Computed values

Ga2CrS2Cl2 (Cm), bands: r2scan, kelvin: 600 by r2SCAN+DMFT on the frontier bands at 600 K → instantaneous local moment √⟨m_z²⟩ from DMFT for the frontier bands 3.99 Bohr magnetons
zircon-type TmCrO$_{4}$, bands: r2scan, kelvin: 600 by r2SCAN+DMFT on the frontier bands at 600 K (remark: 4f moments left out) → instantaneous local moment √⟨m_z²⟩ from DMFT for the frontier bands 1 Bohr magnetons
Sr$_{2}$CaRuO$_{6}$ (P2$_{1}$/c, no. 14), bands: r2scan, kelvin: 600 by r2SCAN+DMFT on the frontier bands at 600 K → instantaneous local moment √⟨m_z²⟩ from DMFT for the frontier bands 1.99 Bohr magnetons
MgTi2O4 (I41/a), bands: r2scan, kelvin: 600 by r2SCAN+DMFT on the frontier bands at 600 K → instantaneous local moment √⟨m_z²⟩ from DMFT for the frontier bands 1 Bohr magnetons
Y2TcO4 (Cmce), bands: r2scan, kelvin: 600 by r2SCAN+DMFT on the frontier bands at 600 K → instantaneous local moment √⟨m_z²⟩ from DMFT for the frontier bands 2.92 Bohr magnetons
VMoO$_{5}$ (P4/nmm, no. 129), bands: r2scan, kelvin: 600 by r2SCAN+DMFT on the frontier bands at 600 K → instantaneous local moment √⟨m_z²⟩ from DMFT for the frontier bands 0.99 Bohr magnetons